Simulation summary

O vacancy whose neighbors include 2 N in place of 2 O, near the interface of a-HfO2 on a-In2O3, depth in a-HfO2 = 5.4 Å, relative to interface 1 by HISS (remark: one site in one model; one charge is only metastable; a nearby site is lower; a lower state of another sort isn't counted; the defect moves or rebonds away from this site; includes a wider rearrangement of the stack; an unsure charge correction; the same calculation in HSE06 missed its lab check) → +4/+3 CTL referenced to the VBM of amorphous In2O3 3.17 eV